Computed values

dissociation of Ir(cyclo[CCHCHCHCH])(COD)* into Ir(COD)* and cyclo[CCHCHCHCH]* on the Ir(100) surface, cod: 1,5-cyclooctadiene by harmonic transition-state theory on optB88-vdW//rev-vdW-DF2 (remark: the same calculation in rev-vdW-DF2 missed its lab check on barriers; an adsorbate's ring lies on the surface, and has nearly left its metal; only an estimate, as no saddle converged) -> log10 of the forward rate coefficient in s⁻¹ at 200 °C 9.7, log10 of the forward rate coefficient in s⁻¹ at 300 °C 10.2, log10 of the forward rate coefficient in s⁻¹ at 400 °C 10.6